Simulation summary

[r²SCAN] SrMg2Y (#123), neutral yttrium on the strontium site (Y_Sr), 32-atom cell: DOS within ~0.4 eV of E_F = 0.899 states/eV per atom
[DFT-LDA] Zr10FeSb5 (#5): DOS within ~0.4 eV of E_F = 0.878 states/eV per atom, spin polarisation near the Fermi level = -0.12 %, highest spin magnetic moment among all atomic sites = 1.201 Bohr magnetons
[GGA-PBEsol] Ti3CoNi3Zn (Cm): DOS within ~0.4 eV of E_F = 0.938 states/eV per atom, excess enthalpy over a mechanical mixture of R-3m Ti3Co4Zn and R-3m Ti3Ni4Zn = -1.896 meV atom⁻¹
[HSE] Sn2SiGe3 (#25), substitutional nitrogen impurity at the germanium site (N_Ge) (next to 2 Ge and 2 Si), 1 in 12: DOS within ~0.4 eV of E_F = 0.143 states/eV per atom